Sr2MgHgP2F2 (P-4m2) | r2SCAN+rVV10 | shear modulus 35 GPa | Young's modulus 87 GPa
Re9Al8Si10 (No. 129) | DFT-r2SCAN | magnetization M 0.00 Bohr magnetons per atom
Ca5Tb4Ge10 (No. 65) | DFT-r2SCAN | mean atomic volume 23.4 A^3/atom
Co2Si-type Pd2Sn | DFT-r2SCAN | formation energy from the elements -0.53 eV per atom
ordered Ge0.5Si0.5O2 (No. 152) | DFT-r2SCAN | formation energy from the elements -2.36 eV per atom
Cu5C3N (P3m1) | r2SCAN+rVV10 | magnetization M 0.00 Bohr magnetons per atom
Sb25Te12 (P-3m1) | r2SCAN+D4 | mass per unit volume 6.48 g/cm3 | signed distance to the hull of all other phases (positive above) 30 meV per atom | Fermi-level density of states 0.26 per eV per atom
LaNi3Ge3 (No. 12) | DFT-r2SCAN | formation energy from the elements -0.53 eV per atom
CsY2CuTe2Se2 (No. 156), neutral V_Te | r2SCAN+rVV10 | change in total cell magnetization due to one vacancy 0.99 μ_B
ErNiIn (No. 189) | DFT-r2SCAN (remark: 4f moments left out) | magnetization M 0.00 Bohr magnetons per atom
Zn3TeSe2 (Cc) | r2SCAN+rVV10 | formation energy from the elements -0.72 eV per atom
lithium gallium disulfide(110) (No. 122) | r2SCAN+rVV10 | valence band maximum below the vacuum level 6.56 eV
MnFeCo2 (No. 123) | DFT-r2SCAN | mass per unit volume 8.22 g/cm3 | signed distance to the hull of all other phases (positive above) 19 meV per atom | Fermi-level density of states 0.47 per eV per atom
Rb2ZnSe2 (No. 72) | r2SCAN+rVV10 | formation energy from the elements -1.22 eV per atom
defect chalcopyrite HgIn2Te4 (I-4), interstitial Ag | r2SCAN+rVV10 | volume change on inserting one Ag atom 35.0 Å^3 | change in total magnetic moment of the cell on adding one Ag atom 0.00 μ_B
KBaPtBi (No. 40) | r2SCAN+rVV10 | mean atomic volume 33.9 A^3/atom